Computed values

Crystal, Symmetry, Case, Functional, Remark, ω_max(Γ) [1/cm]
rhombohedral Zn4CdS3Te2, R3m, -, PBEsol, without LO-TO splitting, 329
monoclinic NbLuO4, P2/c, -, PBEsol, without LO-TO splitting, 794
YGaCO, R-3m, -, r2SCAN, without LO-TO splitting, 667
cubic Zr3ScC, Pm-3m, keeping the ScZr3O lattice, SOGGA11, without LO-TO splitting, 528